{"compound": "ZnNa2SiO4", "space_group": "Pc", "method": "HSE06", "calculated smallest direct band-gap energy Eg,dir [eV]": 5.37}
{"compound": "TlLi3K2O4", "space_group": "P-1", "method": "HSE06", "calculated smallest direct band-gap energy Eg,dir [eV]": 3.13}
{"compound": "NbRbO2Cl2", "space_group": "P2_1/m", "method": "HSE06", "calculated smallest direct band-gap energy Eg,dir [eV]": 3.75}
{"compound": "SnBa2TeO6", "space_group": "Fm-3m", "method": "HSE06", "calculated smallest direct band-gap energy Eg,dir [eV]": 2.66}
{"compound": "SCl2Br2", "space_group": "Pmmn", "method": "HSE06", "calculated smallest direct band-gap energy Eg,dir [eV]": 2.04}
{"compound": "KTaOBr4", "space_group": "C2", "method": "HSE06+D3", "calculated smallest direct band-gap energy Eg,dir [eV]": 3.31, "ρ_calc [g cm⁻³]": 5.05, "energy above the lowest-energy combination of other phases [meV/atom]": -11}
{"compound": "Th2(CN2)N2", "space_group": "Cmce", "method": "HSE06", "calculated smallest direct band-gap energy Eg,dir [eV]": 3.66}
{"compound": "CsAuO2H2", "space_group": "P1", "method": "HSE06", "calculated smallest direct band-gap energy Eg,dir [eV]": 5.09, "calculated Eg (with SOC) [eV]": 4.66}
{"compound": "CuSe2Br", "space_group": "P2_1/c", "method": "HSE06+D3", "calculated smallest direct band-gap energy Eg,dir [eV]": 2.00, "ρ_calc [g cm⁻³]": 5.37, "energy above the lowest-energy combination of other phases [meV/atom]": -5}
{"compound": "InTeCl", "space_group": "P3m1", "method": "HSE06+D3", "calculated smallest direct band-gap energy Eg,dir [eV]": 2.55, "ρ_calc [g cm⁻³]": 4.50, "energy above the lowest-energy combination of other phases [meV/atom]": 60}
{"compound": "PbSrI4", "space_group": "Pmc2_1", "method": "HSE06", "calculated smallest direct band-gap energy Eg,dir [eV]": 3.25}
{"compound": "FeSe", "space_group": "P4/nmm", "method": "HSE06", "calculated smallest direct band-gap energy Eg,dir [eV]": 1.65}
{"compound": "TlKF2", "space_group": "P4mm", "method": "HSE06", "calculated smallest direct band-gap energy Eg,dir [eV]": 3.83}
{"compound": "L-Mg2NF", "method": "HSE06", "calculated smallest direct band-gap energy Eg,dir [eV]": 3.67}
{"compound": "Ti2LaO5F", "space_group": "Pnma", "method": "HSE06", "calculated smallest direct band-gap energy Eg,dir [eV]": 4.46}
{"compound": "Y2La4O6Te3", "space_group": "I4/mmm", "method": "r2SCAN", "calculated smallest direct band-gap energy Eg,dir [eV]": 2.48}
{"compound": "Y2SiCl2", "space_group": "P-3m1", "method": "HSE06", "calculated smallest direct band-gap energy Eg,dir [eV]": 0.81}
{"compound": "BaPb2BrF5", "space_group": "P4/nmm", "method": "HSE06", "calculated smallest direct band-gap energy Eg,dir [eV]": 4.49}
{"compound": "Ti2GeO6", "space_group": "C2/m", "method": "HSE06", "calculated smallest direct band-gap energy Eg,dir [eV]": 3.87}
{"compound": "HfIn2Cl6", "space_group": "Fm-3m", "method": "HSE06", "calculated smallest direct band-gap energy Eg,dir [eV]": 4.27}
{"compound": "ThOCl2", "space_group": "P2_1/m", "method": "HSE06", "calculated smallest direct band-gap energy Eg,dir [eV]": 5.71}
{"compound": "Bi2TlCsS4", "space_group": "R-3m", "method": "HSE06", "calculated smallest direct band-gap energy Eg,dir [eV]": 1.22, "calculated Eg (with SOC) [eV]": 0.71}
{"compound": "LiBF4", "space_group": "Pnma", "method": "r2SCAN", "calculated smallest direct band-gap energy Eg,dir [eV]": 9.84}
{"compound": "Bi2CaNa4", "space_group": "R-3m", "method": "HSE06", "calculated smallest direct band-gap energy Eg,dir [eV]": 0.47}